Task: estimate the r²SCAN+rVV10 result for the band of the Si-O stretch of OH bonded to Si (mixed with the motion of the slab's own bonds; the lower in wavenumber of 2 such; 3 modes per cell) at the reacting site after the step O-SiMe3* + MoO2Cl2 → O-MoO2Cl* + SiMe3Cl (earlier: SiMe3(NMe2) binds at O-H and loses NMe2 as HNMe2) on alpha-cristobalite SiO₂ (101) surface carrying 4.9 × 10¹⁴ single silanols/cm² (1.6 nm² supercell) (remark: such values missed their lab check in r2SCAN+rVV10; the product may have lower forms).
Answer: harmonic wavenumber (intensity-weighted mean) 925 cm-1 and harmonic wavenumber with D in place of H 918 cm-1